Simulation summary

PBEsol gives a lone Zn adatom at a step of V(110) whose edge runs along a close-packed row a minimum V distance at the step's foot of 2.51 angstrom, a Bader atomic charge at the step foot of -0.38 e and a magnitude of the Hirshfeld-partitioned spin moment at the step foot of 0.00 μB. RPBE//rev-vdW-DF2 predicts that Si(CH3)2 adsorbed on Pt(111) (remark: the same calculation in rev-vdW-DF2 missed its lab check) has an E_form (ref. CH4(g), SiH4(g), H2(g)) of -0.69 eV.